At the r²SCAN level, the (010) facet of Au1 Nb4 (#69) shows a surface energy per unit area of 2.08 J m⁻².
According to r²SCAN, the (310) facet of Sn1 Te4 Tl2 Zn1 (#121) has a surface energy per unit area of 0.24 J m⁻².
According to HSEsol, Cs16 Cu16 Po1 Se15 (#42) has a calculated E$_{gap}$ with SO coupling of 2.27 eV, a ρ$_{calc}$ of 4.75 g cm⁻³ and a formation energy ΔE$_{cp}$ relative to the most competing phases of 35 meV/atom.
At the r²SCAN level, Ir1 Li1 O3 (#161) shows a volume per atom of 9.6 A^3/atom.